Simulation summary

K2Al2Se3Te (C2, No. 5); r²SCAN+D3(BJ)-ATM; ⟨ε∞⟩ 4.439; orientationally averaged refractive index in the long-wavelength limit 2.107
KNa2AsS4 (I-42m, No. 121); PBEsol; ⟨ε∞⟩ 3.948; orientationally averaged refractive index in the long-wavelength limit 1.987
SrHfO3 (Cmcm), -1.5% biaxial strain in the (010) plane; r²SCAN+D3(BJ); ⟨ε∞⟩ 4.096; orientationally averaged refractive index in the long-wavelength limit 2.024
AgCd2GaS4 (I-42m, No. 121); r²SCAN+D3(BJ)-ATM; ⟨ε∞⟩ 5.807; orientationally averaged refractive index in the long-wavelength limit 2.410
CdHgZn3S5 (R3m, No. 160); PBEsol (remark: doubtful); ⟨ε∞⟩ 6.977; orientationally averaged refractive index in the long-wavelength limit 2.642
Mg2CdZn3Te6 (P3m1, No. 156); PBEsol (remark: doubtful); ⟨ε∞⟩ 7.770; orientationally averaged refractive index in the long-wavelength limit 2.788
NaLiAg2Sr2S4 (Cm); r2SCAN; ⟨ε∞⟩ 5.018; orientationally averaged refractive index in the long-wavelength limit 2.240
CsYIn2I4Br2 (P1, No. 1), +1% uniaxial strain along [001]; r2SCAN (remark: doubtful: this method may have relaxed the cell to another structure than the given one); ⟨ε∞⟩ 3.850
Na2In2SiGe3O12 (P1); HLE16; ⟨ε∞⟩ 2.821; orientationally averaged refractive index in the long-wavelength limit 1.680
Be2ZnHgS4 (P-42m, No. 111), +1% biaxial strain in the (001) plane; AK13; ⟨ε∞⟩ 5.287; orientationally averaged refractive index in the long-wavelength limit 2.299; extraordinary minus ordinary refractive index 0.044
Na3MoO3F3 (R3, No. 146), -4.5% biaxial strain in the (0001) plane; LDA+U; ⟨ε∞⟩ 2.612; orientationally averaged refractive index in the long-wavelength limit 1.616; extraordinary minus ordinary refractive index -0.097
Au2GeSiS4 (Fmm2); PBEsol (remark: doubtful); ⟨ε∞⟩ 11.41; orientationally averaged refractive index in the long-wavelength limit 3.378
Y2CuAgSe4 (Cm, No. 8); r2SCAN; ⟨ε∞⟩ 7.563; orientationally averaged refractive index in the long-wavelength limit 2.750
Be2Al2Si2P5N (P1), -3.6% uniaxial strain along [100]; r2SCAN (remark: doubtful); ⟨ε∞⟩ 8.676; orientationally averaged refractive index in the long-wavelength limit 2.946
Sb2Ti4O11 (C2/m, No. 12); PBEsol; ⟨ε∞⟩ 6.818; orientationally averaged refractive index in the long-wavelength limit 2.611
Ba2MgS2Br2 (I4/mmm); PBEsol; ⟨ε∞⟩ 4.454; orientationally averaged refractive index in the long-wavelength limit 2.110; extraordinary minus ordinary refractive index -0.025